We ran DD-r2SCAN on Ca on La's site next to Hf on Al's site in rhombohedral LaAlO3 (R-3c) (in its lowest form at each charge) (remark: rough, as the host's stress is far from linear; depends on the cell's size; not checked against measurements) and found that its pressure derivative of the (+1/0) level position above the valence-band maximum is -7 meV/GPa and its linear pressure coefficient of E_CBM − ε(+1/0) is -2 meV/GPa.